crystal  symmetry  case  method  remark  result
W2Mo2STe7  P3m1  Nb substituting for W (next to 6 Te), 1 in 6  HSE06 hybrid DFT  doubtful: it includes the strain energy of another functional's geometry  substitution energy -1.08 eV
(112̄0)-oriented LaPdCuGa surface  R3m  6.5 Å film  PET-OMat-S (machine-learned potential)  -  surface energy 0.98 J/m²
W₂Mo  Cmmm  -  HSE06 hybrid DFT  -  density of states within about 0.4 eV of the Fermi level 0.350 states/eV per atom
Ra2MgF6  I4/mmm  neutral F vacancy (2-fold site), 45-atom cell, from the pure elements  r2SCAN meta-GGA  -  formation energy 7.00 eV
Sb2AsS2  C2/m  Cr substituting for Sb (3-fold site), 1 in 12  r²SCAN+rVV10  -  net spin moment of the cell 3 μB; largest spin moment on one atom 2.998 μB
Mg₅CdS₆  -  slab cut parallel to the (010) plane, about 11 Å thick ({110} on the underlying cubic axes), with Te for the outermost S  r2SCAN meta-GGA  -  electron affinity 3.89 eV
CdHg₂S₂Se  C2  Br dopant on a Se site, 1 in 4  DFT-LDA  -  theoretical widest gap near the Fermi level 0.329 eV; theoretical gap between filled and empty levels 0.000 eV
NbRu2Al  Fm-3m  -  DFT-LDA  -  density of states within about 0.4 eV of the Fermi level 0.130 states/eV per atom
ZrHgS₂  C2/c  -  MACE-MPA-0 (machine-learned potential)  doubtful  volume 27.3 Å³ per atom
Li₂BaCd₂Ge₂  C2/m  -  GGA-PBEsol  -  volume 22.0 Å³ per atom
(110)-oriented Cs₂Al₂P₂S surface  C2/m  11.2 Å film  HISS+SOC  doubtful: it includes the strain energy of another functional's geometry  surface energy 0.36 J/m²
alpha-TiPt  -  -  SCAN  -  density of states within about 0.4 eV of the Fermi level 0.816 states/eV per atom
Ca₂MgPd₃Sb₄  P4̄m2  -  r2SCAN meta-GGA  -  density of states within about 0.4 eV of the Fermi level 0.346 states/eV per atom
(001)-oriented AgSn₂Bi surface  Cmcm  8.5 Å film  r2SCAN meta-GGA  -  surface energy 0.44 J/m²
ScAgSe2  R3m  As substituting for Se (6-fold site), 1 in 14  r2SCAN meta-GGA  -  lattice constant a 3.912 Å; lattice constant c 21.45 Å; mean distance from the doped site to its 6 nearest neighbours 2.628 Å; change in volume per atom -0.364 %
Y₈Ge₃SbTe₄  R3̄m  neutral N at an interstitial site, 32-atom cell  r²SCAN+SOC  -  density of states within about 0.4 eV of the Fermi level 0.161 states/eV per atom
Mg2TeO5  C2/c  -  MACE-MPA-0 (machine-learned potential)  -  shear modulus (Hill average) 63.30 GPa; Young's modulus (Hill average) 162.8 GPa; Poisson's ratio (Hill average) 0.286
(010)-oriented Cd₃S₂Te surface  Fdd2  6.4 Å film  r2SCAN meta-GGA  -  surface energy 0.36 J/m²
YCuAs₂  C2/m  Si dopant on an As site (4-fold site), 1 in 16  r2SCAN meta-GGA  doubtful: the cells may differ in a second way, such as a distortion that only some of them made, so their differences needn't come from the stated change  lattice constant a 5.488 Å; lattice constant b 5.487 Å
MgCd₅Te₆  R3  neutral Te vacancy (site 1 of 4), 24-atom cell, from the pure elements  r2SCAN meta-GGA  -  formation energy 3.04 eV
(100)-oriented AlHfNbO₆ surface  P4₂nm  4.7 Å film  rMS-RPBEl  doubtful: it includes the strain energy of another functional's geometry  surface energy 0.80 J/m²
chalcopyrite CuGaS₂  I4̄2d  Ge dopant on a S site, 1 in 16  TASK  doubtful  net spin moment of the cell 0.222 μB; largest spin moment on one atom 0.036 μB
(100)-oriented MnFe₃ surface  I4/mmm  5.1 Å film  HSE06 hybrid DFT  doubtful  work function 4.21 eV
pyrite-type GeN2  Pa-3  (110) surface, 5.0 Å film  GGA-PBEsol  -  work function 5.06 eV
Ir₄Bi₃AsS₄  R3  -  HSE06 hybrid DFT  -  theoretical band gap 1.46 eV
MgZnS2  Pnma  (001) surface, 13.7 Å film  r²SCAN+D3(BJ)  -  surface energy 0.75 J/m²
Fr2KAgF6  Fm-3m  neutral O interstitial, 30-atom cell, from the pure elements  HSE06 hybrid DFT  doubtful: it includes the strain energy of another functional's geometry  formation energy 1.52 eV
(100)-oriented YCu₂Zn surface  Pnma  10.2 Å film  DFT-LDA  doubtful: it includes the strain energy of another functional's geometry  surface energy 1.93 J/m²
ordered Zr₀.₁₂₅Ti₀.₈₇₅Se  Cm  -  PET-MAD-S 1.6 (machine-learned potential)  -  bulk modulus 97 GPa
TiS  P6̄m2  Al dopant on a Ti site, 1 in 18  SCAN+rVV10  -  density of states within about 0.4 eV of the Fermi level 0.321 states/eV per atom
Mg₂Y₃Au₃In  Cm  -  HSE06 hybrid DFT  -  density of states within about 0.4 eV of the Fermi level 0.545 states/eV per atom
(100)-oriented Bi₃SbS₆ surface  Cmc2₁  10.9 Å film  HSE06 hybrid DFT  doubtful: the cells may differ in a second way, such as a distortion that only some of them made, so their differences needn't come from the stated change  theoretical smallest direct gap 2.387 eV